{"compound": "Sc2Ir5InB2", "space_group": "P4/mbm", "method": "HSE06 with spin-orbit coupling", "absolute energy offset of the nearest Weyl/Dirac point from the Fermi energy in HSE06 [eV]": 0.05, "k-space distance between the Weyl points nearest EF (HSE06) [Å⁻¹]": 0.00, "smallest band gap on a k-space sphere around the Weyl or Dirac node closest to the Fermi level (HSE06) [eV]": 0.054, "log₁₀(ne/cm⁻³) at room temperature from HSE06": 19.8}